compound & space group & system & theory & remark & result \\
\hline
Sn$_4$BN$_3$ & No. 221 & - & HSE06 & - & minimum optical phonon frequency ω$_{min}$ at the Γ point (imaginary modes negative) -83.15 cm^-1 \\
AlInLaGe$_2$ & No. 156 & - & PBEsol & without LO-TO splitting & highest optical phonon frequency at Γ 238 cm^-1 \\
Zr$_3$HfSc & No. 8 & +0.8% isotropic strain within the (001) plane & r2SCAN & - & density of states within about 0.2 eV of the Fermi energy 1.424 states/eV per atom; strain energy 1.212 meV per atom; average in-plane normal stress (+ tensile, − compressive) 0.981 GPa \\
Sn$_5$GeSi$_3$C & No. 8 & at a pressure of 1.5 GPa & PBEsol & - & atomic volume 24 Å³/atom \\
Y$_5$Te & No. 123 & - & PET-OMat-S (machine-learned potential) & - & atomic volume 31 Å³/atom \\
PdPtNi2Te8 & C2/m & - & rVV10 & - & polycrystalline longitudinal elastic wave velocity v$_l$ 3.351 km s⁻¹; shear sound speed (polycrystalline) 1.811 km s⁻¹; θ$_D$ from the mean sound velocity 205.2 K \\
Ga$_2$Hf$_6$C & No. 123 & constrained to the Ti$_6$Ga$_2$C lattice & PBEsol+SOC & - & density of states within about 0.2 eV of the Fermi energy 0.623 states/eV per atom \\
AlVO4 & F-43m & - & MS2 & - & atomic volume 21 Å³/atom \\
Ta3Tl & P4/mmm & - & PET-OMAD-S (machine-learned potential) & - & E$_f$ 0.2 eV atom⁻¹ \\
ZnPdRhMg & No. 216 & - & r²SCAN-L & - & density of states within about 0.2 eV of the Fermi energy 0.307 states/eV per atom; average electron speed at the Fermi level 6.581 10⁵ m/s \\
Nb$_2$ScK$_3$O$_8$ & No. 164 & - & MACE-MPA-0 (machine-learned potential) & - & B$_0$ 40 GPa \\
SnHf$_3$ & No. 221 & - & r2SCAN & - & density ρ 12.62 g/cm^3; average nearest-neighbor distance 3.122 Å; unit-cell parameter a 4.416 Å; mean distance between the hafnium site and the 12 closest atoms 3.122 Å \\